{"formula": "O vacancy near the interface of SiO2 on Si0.75Ge0.25(001) at the in-plane lattice constant of Si", "case": "distance to interface 1 = 0.4 Å, in a-SiO2, Si coordination number 2", "xc": "r²SCAN", "remark": "one site in one model; shallow levels aren't counted", "q (E_VBM ≤ E_F ≤ E_CBM, Si0.75Ge0.25) [e]": 0.00}